1. CNCl3 in No. 19: r2SCAN+D4 energy of formation 0.04 eV per atom
2. CrSI in No. 11: r2SCAN+rVV10 net moment 1.00 μB per atom
3. RbEuGdF6 in P-6: PBE density 6.07 g/cm³, energy above competing phases 12 meV/atom, cohesive energy 5.15 eV/atom, states at Fermi level 2.43 per eV per atom
4. MgZnGe in P4/nmm: PBE bulk modulus 59 GPa
5. NbBa2Li3N4 in No. 15: r2SCAN volume 15.4 Å³ per atom
6. V2Li3O5 in No. 15: r2SCAN+U energy of formation -2.45 eV per atom
7. Bi5TlNa2 in No. 139: r2SCAN net moment 0.00 μB per atom
8. AlNi6MnH2 in No. 225: r2SCAN density 7.80 g/cm³, energy above competing phases 23 meV/atom, cohesive energy 4.20 eV/atom, states at Fermi level 0.62 per eV per atom
9. beryllium telluride (BeTe) in No. 136: r2SCAN density 4.77 g/cm³, energy above competing phases 70 meV/atom, cohesive energy 3.43 eV/atom [lab value: BeTe (F-43m): cohesive energy = 661 kJ/mol (heats of formation); BeTe (zincblende, F-43m): density = 5.09 g/cm³ (calculated density)]
10. TlCs2SbCl6 in No. 225: HSE06 calculated least direct gap 2.06 eV
11. Ta5B6 in No. 65: PBE bulk modulus 293 GPa
12. Sn2AuPdLa in No. 129: r2SCAN shear modulus 10 GPa, Young's modulus 28 GPa